## MgTiB4 (space group P6/mmm)
r2SCAN results
Vzz(Mg): 0.11 ×10²¹ V/m²
EFG asymmetry parameter η at the Mg site: 0.00
modulus of the magnesium nuclear quadrupole coupling e²Qq/h: 0.549 MHz
max. NQR freq. (Mg): 0.165 MHz
Vzz(Ti): 2.65 ×10²¹ V/m²
EFG asymmetry parameter η at the Ti site: 0.00

## monoclinic Ba₅RhAg (space group P2₁/m)
r2SCAN results
Vzz(Rh): -4.81 ×10²¹ V/m²
EFG asymmetry parameter η at the Rh site: 0.31
Vzz(Ag): -8.02 ×10²¹ V/m²
EFG asymmetry parameter η at the Ag site: 0.10

## La3Au2In (space group P4/mmm)
r2SCAN results
Vzz(In): -8.46 ×10²¹ V/m²
EFG asymmetry parameter η at the In site: 0.00
modulus of the indium nuclear quadrupole coupling e²Qq/h: 158 MHz
max. NQR freq. (In): 26.3 MHz

## tetragonal YAgZnGa₂ (space group I-4m2)
r2SCAN results
Vzz(Y): 3.88 ×10²¹ V/m²
EFG asymmetry parameter η at the Y site: 0.00
Vzz(Ag): -2.75 ×10²¹ V/m²
EFG asymmetry parameter η at the Ag site: 0.00
Vzz(Zn): -1.33 ×10²¹ V/m²
EFG asymmetry parameter η at the Zn site: 0.00

## monoclinic Mn₂Pd₄Au₃ (space group C2/m)
r2SCAN results
Vzz(Mn): -0.73 ×10²¹ V/m²
EFG asymmetry parameter η at the Mn site: 0.74
modulus of the manganese nuclear quadrupole coupling e²Qq/h: 5.80 MHz
max. NQR freq. (Mn): 1.60 MHz

## Cs2HfI6 (space group Fm-3m)
r2SCAN+rVV10 results
Vzz(Cs): 0.00 ×10²¹ V/m²
Vzz(Hf): 0.00 ×10²¹ V/m²
Vzz(I): 21.5 ×10²¹ V/m²
EFG asymmetry parameter η at the I site: 0.00
modulus of the iodine nuclear quadrupole coupling e²Qq/h: 358 MHz
max. NQR freq. (I): 107 MHz

## monoclinic K₂ZrI₂Br₄ (space group C2/m)
r2SCAN+rVV10 results
Vzz(Br): 10.9 ×10²¹ V/m²
EFG asymmetry parameter η at the Br site: 0.09
modulus of the bromine nuclear quadrupole coupling e²Qq/h: 81.1 MHz
max. NQR freq. (Br): 40.6 MHz

## monoclinic NaMnInCl₄ (space group P2₁/m)
r2SCAN+U+rVV10 results
Vzz(Na): -0.47 ×10²¹ V/m²
EFG asymmetry parameter η at the Na site: 0.59
modulus of the sodium nuclear quadrupole coupling e²Qq/h: 1.18 MHz
max. NQR freq. (Na): 0.622 MHz
Vzz(Mn): -1.93 ×10²¹ V/m²
EFG asymmetry parameter η at the Mn site: 0.56

## tetragonal CsRb₂NpF₈ (space group I-4m2)
r2SCAN+U results
Vzz(Cs): -7.79 ×10²¹ V/m²
EFG asymmetry parameter η at the Cs site: 0.00
modulus of the cesium nuclear quadrupole coupling e²Qq/h: 0.646 MHz
max. NQR freq. (Cs): 0.138 MHz
Vzz(F): 7.12 ×10²¹ V/m²
EFG asymmetry parameter η at the F site: 0.19

## orthorhombic La₆RuAg₅ (space group Cmmm)
r2SCAN results
Vzz(Ru): 1.94 ×10²¹ V/m²
EFG asymmetry parameter η at the Ru site: 0.69
modulus of the ruthenium nuclear quadrupole coupling e²Qq/h: 21.5 MHz
max. NQR freq. (Ru): 6.00 MHz

## cubic Ba₆Ni₂₅S₂₇ (space group Pm-3m)
r2SCAN results
Vzz(Ba): -3.11 ×10²¹ V/m²
EFG asymmetry parameter η at the Ba site: 0.00
modulus of the barium nuclear quadrupole coupling e²Qq/h: 17.7 MHz
max. NQR freq. (Ba): 8.86 MHz

## orthorhombic GaAlP₂S₈ (space group P222)
r2SCAN+rVV10 results
Vzz(Ga): -3.24 ×10²¹ V/m²
EFG asymmetry parameter η at the Ga site: 0.61
modulus of the gallium nuclear quadrupole coupling e²Qq/h: 13.4 MHz
max. NQR freq. (Ga): 7.11 MHz
Vzz(Al): -1.25 ×10²¹ V/m²
EFG asymmetry parameter η at the Al site: 0.39

## tetragonal BaPuF₅ (space group P4/mmm)
r2SCAN+U results
Vzz(Ba): 2.56 ×10²¹ V/m²
EFG asymmetry parameter η at the Ba site: 0.04
modulus of the barium nuclear quadrupole coupling e²Qq/h: 14.6 MHz
max. NQR freq. (Ba): 7.30 MHz

## orthorhombic LaMg₄Ni (space group Pmma)
r2SCAN results
Vzz(La): -5.47 ×10²¹ V/m²
EFG asymmetry parameter η at the La site: 0.25
modulus of the lanthanum nuclear quadrupole coupling e²Qq/h: 27.2 MHz
max. NQR freq. (La): 5.80 MHz
Vzz(Ni): 6.19 ×10²¹ V/m²
EFG asymmetry parameter η at the Ni site: 0.07

## CrFeIr (space group P-6m2)
r2SCAN results
Vzz(Cr): 3.99 ×10²¹ V/m²
EFG asymmetry parameter η at the Cr site: 0.00
modulus of the chromium nuclear quadrupole coupling e²Qq/h: 14.5 MHz
max. NQR freq. (Cr): 7.23 MHz
Vzz(Fe): 2.24 ×10²¹ V/m²
EFG asymmetry parameter η at the Fe site: 0.00

## monoclinic C₁₀H₁₀CuN₄O₆ (space group P2₁/c)
r2SCAN+rVV10 results
Vzz(Cu): -13.8 ×10²¹ V/m²
EFG asymmetry parameter η at the Cu site: 0.18
modulus of the copper nuclear quadrupole coupling e²Qq/h: 73.3 MHz
max. NQR freq. (Cu): 36.8 MHz

## KBaGaF6 (space group P312)
r2SCAN results
Vzz(F): 9.00 ×10²¹ V/m²
EFG asymmetry parameter η at the F site: 0.17

## BaCuSe2 (space group P4/nmm)
r2SCAN+rVV10 results
Vzz(Ba): 5.11 ×10²¹ V/m²
EFG asymmetry parameter η at the Ba site: 0.00
modulus of the barium nuclear quadrupole coupling e²Qq/h: 29.2 MHz
max. NQR freq. (Ba): 14.6 MHz
Vzz(Cu): -6.13 ×10²¹ V/m²
EFG asymmetry parameter η at the Cu site: 0.00

## orthorhombic YMgCu₂ (space group Amm2)
r2SCAN results
Vzz(Y): -3.33 ×10²¹ V/m²
EFG asymmetry parameter η at the Y site: 0.29
Vzz(Mg): -0.42 ×10²¹ V/m²
EFG asymmetry parameter η at the Mg site: 0.22
modulus of the magnesium nuclear quadrupole coupling e²Qq/h: 2.03 MHz
max. NQR freq. (Mg): 0.602 MHz

## monoclinic MnPtSbO₆ (space group C2/c)
r2SCAN+U results
Vzz(Mn): -3.97 ×10²¹ V/m²
EFG asymmetry parameter η at the Mn site: 0.62
modulus of the manganese nuclear quadrupole coupling e²Qq/h: 31.7 MHz
max. NQR freq. (Mn): 8.92 MHz
Vzz(Sb): 7.66 ×10²¹ V/m²
EFG asymmetry parameter η at the Sb site: 0.46

## calcioaravaipaite (Ca₂PbAlF₉)
r2SCAN+rVV10 results
Vzz(Pb): -15.4 ×10²¹ V/m²
EFG asymmetry parameter η at the Pb site: 0.10
Vzz(Al): 0.56 ×10²¹ V/m²
EFG asymmetry parameter η at the Al site: 0.42
modulus of the aluminum nuclear quadrupole coupling e²Qq/h: 2.00 MHz
max. NQR freq. (Al): 0.580 MHz

## orthorhombic SrMgRh (space group Pnma)
r2SCAN results
Vzz(Sr): 2.22 ×10²¹ V/m²
EFG asymmetry parameter η at the Sr site: 0.03
modulus of the strontium nuclear quadrupole coupling e²Qq/h: 16.4 MHz
max. NQR freq. (Sr): 2.73 MHz
Vzz(Mg): -0.27 ×10²¹ V/m²
EFG asymmetry parameter η at the Mg site: 0.99

## tetragonal La₂MgNi₂ (space group P4/mbm)
r2SCAN results
Vzz(La): -2.64 ×10²¹ V/m²
EFG asymmetry parameter η at the La site: 0.37
modulus of the lanthanum nuclear quadrupole coupling e²Qq/h: 13.1 MHz
max. NQR freq. (La): 2.77 MHz
Vzz(Mg): 0.63 ×10²¹ V/m²
EFG asymmetry parameter η at the Mg site: 0.00

## monoclinic Cs₂Ac₂HfSe₆ (space group C2/m)
r2SCAN+rVV10 results
Vzz(Cs): -9.21 ×10²¹ V/m²
EFG asymmetry parameter η at the Cs site: 0.31
modulus of the cesium nuclear quadrupole coupling e²Qq/h: 0.764 MHz
max. NQR freq. (Cs): 0.162 MHz
Vzz(Ac): 13.9 ×10²¹ V/m²
EFG asymmetry parameter η at the Ac site: 0.08

## tetragonal RhCu₂Zn (space group I-4m2)
r2SCAN results
Vzz(Rh): 2.57 ×10²¹ V/m²
EFG asymmetry parameter η at the Rh site: 0.00
Vzz(Zn): -1.47 ×10²¹ V/m²
EFG asymmetry parameter η at the Zn site: 0.00
modulus of the zinc nuclear quadrupole coupling e²Qq/h: 4.34 MHz
max. NQR freq. (Zn): 1.30 MHz

## orthorhombic Mg₁₄MnCrO₁₆ (space group Pmmm)
r2SCAN+U results
Vzz(Mn): 3.06 ×10²¹ V/m²
EFG asymmetry parameter η at the Mn site: 0.26
modulus of the manganese nuclear quadrupole coupling e²Qq/h: 24.4 MHz
max. NQR freq. (Mn): 7.23 MHz
Vzz(Cr): 8.57 ×10²¹ V/m²
EFG asymmetry parameter η at the Cr site: 0.95

## orthorhombic CaLaPdZn (space group Amm2)
r2SCAN results
Vzz(Zn): 3.26 ×10²¹ V/m²
EFG asymmetry parameter η at the Zn site: 0.05
modulus of the zinc nuclear quadrupole coupling e²Qq/h: 9.61 MHz
max. NQR freq. (Zn): 2.88 MHz

## monoclinic Pd₈Bi₃Te (space group Cm)
r2SCAN results
Vzz(Te): -10.7 ×10²¹ V/m²
EFG asymmetry parameter η at the Te site: 0.59

## orthorhombic BaYCuSeS₂ (space group Cmcm)
r2SCAN results
Vzz(S): 4.18 ×10²¹ V/m²
EFG asymmetry parameter η at the S site: 0.18
modulus of the sulfur nuclear quadrupole coupling e²Qq/h: 7.01 MHz
max. NQR freq. (S): 3.52 MHz

## orthorhombic C₄H₈AgNO₂S (space group P2₁2₁2₁)
r2SCAN+rVV10 results
Vzz(Ag): -17.9 ×10²¹ V/m²
EFG asymmetry parameter η at the Ag site: 0.34
Vzz(N): -6.02 ×10²¹ V/m²
EFG asymmetry parameter η at the N site: 0.50
modulus of the nitrogen nuclear quadrupole coupling e²Qq/h: 2.98 MHz
max. NQR freq. (N): 2.61 MHz

## C10H14MnN4O8 (space group P-1)
r2SCAN+rVV10 results
Vzz(Mn): -4.39 ×10²¹ V/m²
EFG asymmetry parameter η at the Mn site: 0.34
modulus of the manganese nuclear quadrupole coupling e²Qq/h: 35.0 MHz
max. NQR freq. (Mn): 10.3 MHz

## La6Sn2AsSe3 (space group C2/m)
r2SCAN+rVV10 results
Vzz(As): 1.92 ×10²¹ V/m²
EFG asymmetry parameter η at the As site: 0.60
modulus of the arsenic nuclear quadrupole coupling e²Qq/h: 14.4 MHz
max. NQR freq. (As): 7.64 MHz